Simulation summary

1. low-density non-crystalline InGaZnO$_4$ (mass density 5.24 g/cm³), metal with a share of the trapped electrons at an O vacancy (charge 0): r2SCAN ΔSCF (remark: not checked against measurements; a learned potential made the glass; some sites include a lasting rearrangement of the glass) mean In 3d core-level binding-energy shift over 19 In sites (relative to the In mean in the defect-free film) -0.10 eV, In 3d CLS (min. of 19 In sites, site BE minus average In BE in the defect-free film) -0.70 eV, highest In 3d core-level shift among 19 In sites, relative to the mean In 3d binding energy of the defect-free film 0.69 eV, 1σ width of the In 3d core-level shift (CLS) distribution for the 19 sites where that species is In 0.37 eV, mean shift in In 3d core-electron binding energy (ΔCEBE) across the 9 sites whose first coordination shell is 3 O, measured from the In average in the defect-free film -0.07 eV, mean shift in In 3d core-electron binding energy (ΔCEBE) across the 9 sites whose first coordination shell is 4 O, measured from the In average in the defect-free film -0.22 eV